orthorhombic TaNbRuN3 (Amm2); GGA-PBEsol; volume: 10.6 Å³/atom
tetragonal Pb2Ag2SeTeF2 (P4mm); r²SCAN; volume: 21.5 Å³/atom
TaNb2N3 (P4/mmm); r²SCAN; volume: 12.7 Å³/atom
Ti2AuNi3Al2 (P-4m2); r²SCAN; volume: 13.5 Å³/atom